NH4Sm(C2O4)(SO4)·H2O (P21/c, no. 14); r2SCAN+rVV10; density of states effective mass for electrons 4.2 m₀; effective density of states in the conduction band at room temperature 2.2e+20 per cm³; energy of the next conduction band above the lowest one 0.00 eV; m_h* 19 m₀; m_dh* 16 m₀; effective DOS N_v (T = 300 K) 1.7e+21 per cm³
C12H44N4O16P4 (P-1); r2SCAN+rVV10; density of states effective mass for electrons 1.0 m₀; effective density of states in the conduction band at room temperature 2.5e+19 per cm³; energy of the next conduction band above the lowest one 0.60 eV; m_dh* 21 m₀; effective DOS N_v (T = 300 K) 2.3e+21 per cm³; energy separation between the two highest valence bands 0.00 eV
chromium arsenate (Cmcm, no. 63); r2SCAN+U; density of states effective mass for electrons 1.1 m₀; effective density of states in the conduction band at room temperature 2.7e+19 per cm³; splitting between the lowest CB and the next like-spin CB 0.02 eV; m_h* 6.8 m₀; m_dh* 14 m₀; effective DOS N_v (T = 300 K) 1.4e+21 per cm³
Au3O2(CO3)2 (P21/c); DFT-r2SCAN; density of states effective mass for electrons 5.9 m₀; effective density of states in the conduction band at room temperature 3.6e+20 per cm³; splitting between the lowest CB and the next like-spin CB 0.00 eV; m_h* 4.6 m₀; m_dh* 6.1 m₀; effective DOS N_v (T = 300 K) 3.7e+20 per cm³
rubidium silver vanadium sulfide (Rb2AgVS4) (Fddd, no. 70); r2SCAN+rVV10; density of states effective mass for electrons 5.5 m₀; effective density of states in the conduction band at room temperature 3.2e+20 per cm³; energy of the next conduction band above the lowest one 0.00 eV; m_h* 1.5 m₀; m_dh* 2.8 m₀; effective DOS N_v (T = 300 K) 1.2e+20 per cm³
RbSmGeS4 (P21/m); r2SCAN+rVV10; density of states effective mass for electrons 1.8 m₀; effective density of states in the conduction band at room temperature 5.9e+19 per cm³; energy of the next conduction band above the lowest one 0.42 eV; m_h* 0.96 m₀; m_dh* 2.1 m₀; effective DOS N_v (T = 300 K) 7.6e+19 per cm³
sodium silver yttrium bromide (NaAg2YBr6) (R3, no. 146); r2SCAN+rVV10; density of states effective mass for electrons 0.36 m₀; effective density of states in the conduction band at room temperature 5.4e+18 per cm³; energy of the next conduction band above the lowest one 0.81 eV; m_h* 1.6 m₀; m_dh* 7.4 m₀; effective DOS N_v (T = 300 K) 5.1e+20 per cm³
barium iron hafnium oxide (Ba3Fe2HfO8) (P-3m1, no. 164); r2SCAN+U; density of states effective mass for electrons 9.7 m₀; effective density of states in the conduction band at room temperature 7.5e+20 per cm³; splitting between the lowest CB and the next like-spin CB 0.00 eV; m_h* 6.4 m₀; m_dh* 12 m₀; effective DOS N_v (T = 300 K) 1e+21 per cm³
Cu2HgI3Cl (Cm); r2SCAN+rVV10; density of states effective mass for electrons 0.35 m₀; effective density of states in the conduction band at room temperature 5.1e+18 per cm³; energy of the next conduction band above the lowest one 2.13 eV; m_h* 1.3 m₀; m_dh* 2.0 m₀; effective DOS N_v (T = 300 K) 7.2e+19 per cm³
LiBi3O4At2 (Amm2, no. 38); DFT-r2SCAN; density of states effective mass for electrons 0.46 m₀; effective density of states in the conduction band at room temperature 7.8e+18 per cm³; energy of the next conduction band above the lowest one 0.25 eV; m_h* 0.68 m₀; m_dh* 1.9 m₀; effective DOS N_v (T = 300 K) 6.6e+19 per cm³
orthorhombic strontium zirconate (Pnma, no. 62); DFT-r2SCAN; density of states effective mass for electrons 0.88 m₀; effective density of states in the conduction band at room temperature 2.1e+19 per cm³; energy of the next conduction band above the lowest one 0.03 eV; m_h* 4.2 m₀; m_dh* 13 m₀; effective DOS N_v (T = 300 K) 1.2e+21 per cm³
cubic potassium hexafluorosilicate (Fm-3m, no. 225); DFT-r2SCAN; density of states effective mass for electrons 0.57 m₀; effective density of states in the conduction band at room temperature 1.1e+19 per cm³; energy of the next conduction band above the lowest one 2.58 eV; m_h* 9.7 m₀; m_dh* 25 m₀; effective DOS N_v (T = 300 K) 3.1e+21 per cm³